Calculated properties

A surface Hf atom (bonded to 6 O; 0.9 Å below the adsorbate-free surface's top heavy atom) beside reacted H2O2 (split into HO2 (on Hf) and H (on O)) on pristine (001) facet of m-HfO$_2$ (θ = 0.95 nm⁻²) was studied in PBEsol ΔSCF on r2SCAN+rVV10 geometries (remark: its lab check passed, but had no case like this; the surface is metastable, as it has a lower form; other products may be lower; less sure for a transition metal in a compound), where its Hf 4f7/2 relative binding energy (substrate line set to zero) equals 0.07 eV.
Within HSE06 ΔSCF on r2SCAN+rVV10 geometries, a Hf atom (bonded to 4 O, and to O of the surface) of intact adsorbed Hf(OEt)4 on amorphous SiO$_2$ surface with Si-CH$_3$ species at an areal density of 4.1 nm⁻² (θ = 0.34 nm⁻²) (remark: not checked against measurements; one small patch, and a learned potential made the glass; less sure for a transition metal in a compound) is found to have a core-level Hf 4f7/2 binding-energy shift (relative to Hf bonded to 4 O in gaseous Hf(OEt)4) of -0.73 eV.